## non-crystalline Ga-Zn oxide of metal composition Ga:Zn = 1:1, O atom (bonded to 1 Ga and 2 Zn; 3.49 Å from the defect) at an O vacancy (charge 0; the missing O was bonded to 4 Zn; nearest metals Zn at 1.8 Å, Zn at 1.8 Å, Zn at 1.9 Å, Zn at 3.0 Å and Ga at 3.3 Å)
LAK on r²SCAN geometries results
remark: such values missed their lab check; a learned potential made the glass
¹⁷O NMR quadrupolar coupling parameter C_Q: 3.81 MHz

## amorphous indium gallium zinc oxide with an atomic ratio of In:Ga:Zn = 3:2:1, O atom (bonded to 2 In, 1 Ga and 1 Zn at 1.91 to 2.32 Å), defect-free, quenched sample 6
DFT (r2SCAN) results
remark: such values missed their lab check; a learned potential made the glass; the sign means little, as η is near 1
¹⁷O NMR quadrupolar coupling parameter C_Q: 2.51 MHz
quadrupolar asymmetry parameter ηQ: 0.97

## amorphous In-Ga-Zn oxide (In:Ga:Zn = 2:1:1), O atom (bonded to 1 In, 1 Ga and 2 Zn; 2.97 Å from the defect) at an O vacancy holding one H (charge -1; as H on metal; the missing O was bonded to 1 In, 1 Ga and 1 Zn; nearest metals Zn at 1.5 Å, Ga at 1.8 Å, In at 2.0 Å, Ga at 2.7 Å and Zn at 3.5 Å)
HSE06 on r²SCAN geometries results
remark: such values missed their lab check; a learned potential made the glass; the structure isn't a minimum in HSE06; it may ionize in a larger cell; metals trap two of the electrons, and in HSE06 such forms are almost never as stable as charge +1
¹⁷O NMR quadrupolar coupling parameter C_Q: 2.65 MHz

## non-crystalline In-Ga oxide of metal composition In:Ga = 1:2, O atom (bonded to 2 In and 2 Ga; to 2 In and 1 Ga without the defect; 3.27 Å from the defect) at interstitial H (charge -1; as H on metal; nearest metals Ga at 1.7 Å, In at 1.9 Å, Ga at 3.0 Å, Ga at 3.3 Å and In at 3.3 Å)
HSE06 on r²SCAN geometries results
remark: such values missed their lab check; a learned potential made the glass; usually not the lowest form at this charge
¹⁷O NMR quadrupolar coupling parameter C_Q: 3.17 MHz

## amorphous Ga-Zn oxide (Ga:Zn = 1:2), O atom (bonded to 4 Zn at 1.89 to 2.12 Å), defect-free, quenched sample 4
HSE06 on r²SCAN geometries results
remark: such values missed their lab check; a learned potential made the glass; the sign means little, as η is near 1
¹⁷O NMR quadrupolar coupling parameter C_Q: 2.19 MHz

## non-crystalline Ga-Zn oxide of metal composition Ga:Zn = 2:1, O atom (bonded to 3 Ga; 3.51 Å from the defect) at an O vacancy (charge 0; the missing O was bonded to 3 Ga; nearest metals Ga at 1.4 Å, Ga at 1.9 Å, Ga at 2.7 Å, Zn at 3.2 Å and Ga at 3.5 Å)
LAK on r²SCAN geometries results
remark: such values missed their lab check; a learned potential made the glass
¹⁷O NMR quadrupolar coupling parameter C_Q: 4.07 MHz

## amorphous indium gallium zinc oxide with an atomic ratio of In:Ga:Zn = 3:1:1, O atom (bonded to 3 In and 1 Zn; 3.87 Å from the defect) at an O vacancy (charge 0; the missing O was bonded to 2 In and 2 Zn; nearest metals In at 1.6 Å, In at 1.8 Å, Zn at 2.3 Å, Zn at 2.5 Å and Zn at 3.2 Å)
LAK on r²SCAN geometries results
remark: such values missed their lab check; a learned potential made the glass; includes a lasting rearrangement of the glass
¹⁷O NMR quadrupolar coupling parameter C_Q: 1.61 MHz

## amorphous InGaZnO4 (cooled at 3 K/ps), O atom (bonded to 2 In and 2 Ga; 3.13 Å from the defect) at interstitial H (charge -1; as H on metal; nearest metals Ga at 1.8 Å, In at 1.9 Å, Ga at 2.6 Å, In at 2.8 Å and Zn at 3.5 Å)
LAK on r²SCAN geometries results
remark: such values missed their lab check; a learned potential made the glass; usually not the lowest form at this charge; includes a lasting rearrangement of the glass
¹⁷O NMR quadrupolar coupling parameter C_Q: -1.96 MHz

## amorphous In-Zn oxide (In:Zn = 1:5), O atom (bonded to 4 Zn; 3.98 Å from the defect) at interstitial H (charge -1; as a hydroxyl; nearest metals Zn at 2.5 Å, Zn at 2.5 Å, Zn at 2.6 Å, Zn at 2.7 Å and In at 2.9 Å)
LAK on r²SCAN geometries results
remark: such values missed their lab check; a learned potential made the glass; it may ionize in a larger cell; metals trap two of the electrons, and in HSE06 such forms are almost never as stable as charge +1; includes a lasting rearrangement of the glass
¹⁷O NMR quadrupolar coupling parameter C_Q: -1.67 MHz

## amorphous indium gallium zinc oxide with an atomic ratio of In:Ga:Zn = 1:2:1, O atom (of a hydroxyl; neighbours Ga at 2.03 Å (which has 5 O), Zn at 2.04 Å (4 O), In at 2.16 Å (6 O); H at 0.994 Å; 0.99 Å from the defect) at interstitial H (charge +1; as a hydroxyl; nearest metals Zn at 2.4 Å, Ga at 2.5 Å, In at 2.7 Å, Zn at 2.8 Å and Zn at 2.9 Å)
DFT (r2SCAN) results
remark: such values missed their lab check; a learned potential made the glass
¹⁷O NMR quadrupolar coupling parameter C_Q: -5.00 MHz
quadrupolar asymmetry parameter ηQ: 0.30

## amorphous In-Zn oxide (In:Zn = 1:2), O atom (bonded to 4 Zn; 3.29 Å from the defect) at an O vacancy (charge 0; the missing O was bonded to 1 In and 3 Zn; nearest metals Zn at 1.7 Å, Zn at 1.8 Å, In at 2.2 Å, Zn at 2.7 Å and In at 3.0 Å)
DFT (r2SCAN) results
remark: such values missed their lab check; a learned potential made the glass; it may ionize in a larger cell; includes a lasting rearrangement of the glass
¹⁷O NMR quadrupolar coupling parameter C_Q: 1.84 MHz
quadrupolar asymmetry parameter ηQ: 0.43

## non-crystalline In-Ga oxide of metal composition In:Ga = 2:1, O atom (bonded to 2 In and 1 Ga; 3.77 Å from the defect) at an O vacancy holding one H (charge +1; as H on metal; the missing O was bonded to 4 In; nearest metals In at 2.0 Å, In at 2.2 Å, In at 2.3 Å, In at 2.6 Å and In at 3.6 Å)
HSE06 on r²SCAN geometries results
remark: such values missed their lab check; a learned potential made the glass
¹⁷O NMR quadrupolar coupling parameter C_Q: -3.46 MHz